Simulation summary

copper magnesium titanium sulfide Cu₂MgTiS₄ in I4̄2m, no. 121, S vacancy, defect formation energy minimized over growth conditions | r2SCAN with HSE06 band edges | E_form (E_F at midgap) 3.21 eV
NaPbB₅O₉ in P2₁/c, no. 14, O vacancy, Wyckoff position 4e (0.43, 0.63, 0.73), at the chemical potential limit most favorable to the defect | r2SCAN with HSE06 band edges (remark: further charges may be stable) | formation energy (charge +2, Fermi level at VBM) -3.53 eV | formation energy (charge +1, Fermi level at VBM) 0.24 eV | formation energy (charge 0, Fermi level at VBM) 3.09 eV
lanthanum indium tungsten oxide LaInWO₆ in P3̄1c, no. 163, (101̄0) slab, In (out of InW) termination above 2 O, 2 O, W (out of InW) and 2 O, from the bulk band edges | HSE | EA 2.54 eV
orthorhombic dibismuth triselenide in Pnma, no. 62, F-for-Se substitution, 4c position, (x, y, z) = (0.22, 0.25, 0.3), growth chemical potentials minimizing the defect's E_form | r2SCAN+rVV10 with HSE06 band edges (remark: further charges may be stable) | formation energy (charge +1, Fermi level at VBM) -0.49 eV | formation energy (charge -1, Fermi level at VBM) 2.45 eV
niobium monoarsenide in I4₁md, no. 109, Si as a dilute alloying solute | r²SCAN (remark: it replaces As) | dissolution energy at saturation 0.74 eV | ΔV -1.0 Å³ per solute atom
GeSb2Te4 in R3m, Sn on Sb's site, site 3a at 0 0 0.57 | r2SCAN+rVV10 with HSE06 band edges | acceptor ionization energy (0/-) 0.00 eV | (0/-) CTL below the CBM 0.40 eV
TiₓV₁₋ₓO₂ (x = 0.625) in Pbca, no. 61, random solid solution | r²SCAN | average magnitude of the local V spin moment (atomic spheres) 0.75 μ_B
CuAlSeS in I2₁2₁2₁, no. 24, Cu vacancy | r2SCAN with HSE06 band edges | acceptor ionization energy (0/-) 0.15 eV | (0/-) CTL below the CBM 2.47 eV
Sc₃SeBr₇ in P3m1, no. 156 | r2SCAN+rVV10 | mean atomic volume 28.7 Å^3/atom
lithium strontium nitride LiSrN in P4₂/mmc, no. 131, (1 0 0) slab, a half layer of Sr₂N termination above Li₂N | r²SCAN | unoccupied surface-state depth (E_c − E_ss) 0.41 eV | direction-averaged surface stress (tensile positive) 1.1 N/m
CoNiSi in Pnma, neutral Co vacancy, Co-rich | r²SCAN | formation energy before relaxation 1.05 eV | change in total magnetic moment 1.8 μ_B
rhombohedral BiAlO3 in R3c | r²SCAN | energy above hull (E_hull) 53 meV atom⁻¹ | cohesive energy per atom 5.14 eV atom⁻¹ | volumetric mass density 8.47 g/cm^3 | formation enthalpy with spin-orbit coupling -2.168 eV atom⁻¹; vs experiment: density = 8.201 g/cm³ (perovskite, from unit-cell volume)